Within SCAN, Ba3CaRu2O9 (P-3m1) is found to have a D(E) averaged from about 0.4 eV below to about 0.4 eV above EF of 0.606 states/eV per atom.
Nb2SSeTe2 (P3m1) (ordered, space group P3m1, 31% unlike pairs) was studied in r2SCAN meta-GGA, where its D(E) averaged from about 0.4 eV below to about 0.4 eV above EF equals 0.726 states/eV per atom.
TaNbWMo (F-43m) was studied in r²SCAN+SOC, where its D(E) averaged from about 0.4 eV below to about 0.4 eV above EF equals 0.716 states/eV per atom.
Hf6Co4Cu5Au (Amm2) (-1.6% uniaxial strain along [001]) was studied in r2SCAN meta-GGA, where its D(E) averaged from about 0.4 eV below to about 0.4 eV above EF equals 0.695 states/eV per atom, its E_strained − E_unstrained equals 1.884 meV per atom and its stress along the uniaxial loading direction (positive for tension) equals -2.225 GPa.
CaNi2Sb2O4Se2 (I4/mmm) (+2.4% uniaxial strain parallel to [110]) was studied in r²SCAN+rVV10, where its D(E) averaged from about 0.4 eV below to about 0.4 eV above EF equals 0.439 states/eV per atom, its E_strained − E_unstrained equals 4.858 meV per atom and its stress along the uniaxial loading direction (positive for tension) equals 3.963 GPa.
CrV2CN2 (Fmmm) (-0.5% biaxial strain parallel to (001)) was studied in BEEF-vdW, where its D(E) averaged from about 0.4 eV below to about 0.4 eV above EF equals 0.717 states/eV per atom and its largest single-site spin moment (m_max) equals 1.462 μB.
Within DFT (PBEsol), Co5Si (Cmmm) (ferromagnetic order) is found to have a D(E) averaged from about 0.4 eV below to about 0.4 eV above EF of 1.296 states/eV per atom, a DOS spin polarization near EF of -33.82 % and a largest single-site spin moment (m_max) of 1.263 μB.
Mn2AlSi (I4/mmm) (ferromagnetic order) was studied in r2SCAN meta-GGA, where its D(E) averaged from about 0.4 eV below to about 0.4 eV above EF equals 0.430 states/eV per atom, its DOS spin polarization near EF equals -31.41 % and its largest single-site spin moment (m_max) equals 2.508 μB.
Within DFT (PBEsol), Mg2V3O8 (C2/m) (+3% biaxial (001) strain at constant perpendicular cell length) is found to have a D(E) averaged from about 0.4 eV below to about 0.4 eV above EF of 0.315 states/eV per atom, a DOS spin polarization near EF of 48.64 %, a largest single-site spin moment (m_max) of 0.886 μB, an E_strained − E_unstrained of 15.51 meV per atom and an avg. in-plane stress (+ = tension) of 8.339 GPa.
NpB2Si (R-3m) was studied in DFT-LDA, where its D(E) averaged from about 0.4 eV below to about 0.4 eV above EF equals 1.560 states/eV per atom, its DOS spin polarization near EF equals 67.53 % and its largest single-site spin moment (m_max) equals 3.079 μB.
Within r2SCAN meta-GGA, Cu4Ag2PdIn3Sn2 (Pm) (+3% strain along [001], no Poisson relaxation) is found to have a D(E) averaged from about 0.4 eV below to about 0.4 eV above EF of 0.345 states/eV per atom and a stress along the uniaxial loading direction (positive for tension) of 2.893 GPa.
Within r²SCAN+D3(BJ)-ATM+SOC, MgCdRh8Zn4Si2 (I4/mmm) is found to have a D(E) averaged from about 0.4 eV below to about 0.4 eV above EF of 0.316 states/eV per atom.
Within BEEF-vdW, SrPtAl (P213) is found to have a D(E) averaged from about 0.4 eV below to about 0.4 eV above EF of 0.519 states/eV per atom.
Within DFT (PBEsol), Ta2Sb2SO (P-1) is found to have a D(E) averaged from about 0.4 eV below to about 0.4 eV above EF of 0.468 states/eV per atom.
ZrPd2Ge3 (I4/mmm) was studied in BEEF-vdW, where its D(E) averaged from about 0.4 eV below to about 0.4 eV above EF equals 0.387 states/eV per atom.
ZrNb6C2N5 (Imm2) was studied in TM, where its D(E) averaged from about 0.4 eV below to about 0.4 eV above EF equals 0.425 states/eV per atom.
Within optB86b-vdW, SrRh6Sn3As (P-6m2) is found to have a D(E) averaged from about 0.4 eV below to about 0.4 eV above EF of 0.455 states/eV per atom.
Zr3GeP (P1) (ordered, space group Cm, 38% unlike pairs) was studied in HSE06 hybrid DFT, where its D(E) averaged from about 0.4 eV below to about 0.4 eV above EF equals 0.450 states/eV per atom.
Within rVV10, HfW3Se5Te3 (P3m1) is found to have a D(E) averaged from about 0.4 eV below to about 0.4 eV above EF of 0.527 states/eV per atom, a G_Hill of 22.54 GPa, an isotropic Young's modulus in the Voigt–Reuss–Hill (VRH) scheme of 56.58 GPa, a C11 of 97.47 GPa, a C12 of 7.37 GPa and a C13 of 25.10 GPa.
Within HSE06 hybrid DFT, Nb4W2Si3Ge (Immm) is found to have a D(E) averaged from about 0.4 eV below to about 0.4 eV above EF of 0.459 states/eV per atom.
Within DFT (PBEsol), WCu6Al5 (Cmmm) is found to have a D(E) averaged from about 0.4 eV below to about 0.4 eV above EF of 0.389 states/eV per atom.
Within MS2, Fe2Mo (P6_3/mmc) is found to have a D(E) averaged from about 0.4 eV below to about 0.4 eV above EF of 1.006 states/eV per atom, a DOS spin polarization near EF of -0.24 % and a largest single-site spin moment (m_max) of 1.472 μB.
Within N12, Ti2Mo8AlNi (P-1) is found to have a D(E) averaged from about 0.4 eV below to about 0.4 eV above EF of 1.001 states/eV per atom.
Within SCAN+rVV10, NbPt4S6Se4 (P3m1) is found to have a D(E) averaged from about 0.4 eV below to about 0.4 eV above EF of 0.194 states/eV per atom.
Within HSE06 hybrid DFT, Hf5TiRh8In2 (P2/m) (+2.4% biaxial strain in the (100) plane, other dimensions held) is found to have a D(E) averaged from about 0.4 eV below to about 0.4 eV above EF of 0.473 states/eV per atom.
Sc8Pt4Cu2ZnCd (P2/m) was studied in r²SCAN+SOC, where its D(E) averaged from about 0.4 eV below to about 0.4 eV above EF equals 0.566 states/eV per atom.
Within rev-vdW-DF2, TaTi7N4 (P3m1) is found to have a D(E) averaged from about 0.4 eV below to about 0.4 eV above EF of 0.714 states/eV per atom.
In5AlP3Sb3 (Amm2) (+0.8% uniaxial strain parallel to [010]) was studied in r2SCAN meta-GGA, where its D(E) averaged from about 0.4 eV below to about 0.4 eV above EF equals 0.342 states/eV per atom, its E_strained − E_unstrained equals 0.598 meV per atom and its stress along the uniaxial loading direction (positive for tension) equals 0.888 GPa.
Within r2SCAN meta-GGA, B2Al4N3As3 (P3m1) is found to have a D(E) averaged from about 0.4 eV below to about 0.4 eV above EF of 0.181 states/eV per atom.
Within TM, Ta2Sn2S7Se (P3m1) (at 2 GPa) is found to have a D(E) averaged from about 0.4 eV below to about 0.4 eV above EF of 0.295 states/eV per atom.
Within r²SCAN+SOC, ZrPt2In (P42/mmc) is found to have a D(E) averaged from about 0.4 eV below to about 0.4 eV above EF of 0.580 states/eV per atom.
Ti6W5Al (Immm) (+3% uniaxial strain parallel to [100]) was studied in vdW-DF2, where its D(E) averaged from about 0.4 eV below to about 0.4 eV above EF equals 1.116 states/eV per atom.